First-principles data

Formula & Symmetry & System & Method & Result \\
\hline
TaCo3 & Pmmn & - & PET-OMat-S (machine-learned potential) & ΔE_f -0.19 eV per atom \\
Al2Ga2S5Se & C2 & +1.5% biaxial strain in the (001) plane & HSE06 hybrid DFT & computed band gap 2.08 eV \\
CsVN2 & Fd-3m & -0.5% uniaxial strain along [110] & PET-OMat-S+D3(BJ) (machine-learned potential) & cell volume per atom 18.2 Å³/atom \\
YAgCuPb & F-43m & - & DFT-LDA & electronic DOS in a window of about ±0.2 eV centered on the Fermi energy 0.317 states/eV per atom; average band velocity magnitude at E_F 8.710 10⁵ m/s \\
anti-Ruddlesden–Popper Ca4Bi2O & - & (100) biaxial strain, ε = +3% & GLLB-SC & computed minimum direct band gap 1.995 eV \\
HfNb9 & P4/mmm & - & DFT (PBEsol) & electronic DOS in a window of about ±0.2 eV centered on the Fermi energy 1.545 states/eV per atom \\
D022 TaAl3 & I4/mmm & - & M06-SX & electronic DOS in a window of about ±0.2 eV centered on the Fermi energy 0.082 states/eV per atom \\
COSe & R3m & 2 GPa & TASK & computed band gap 4.74 eV \\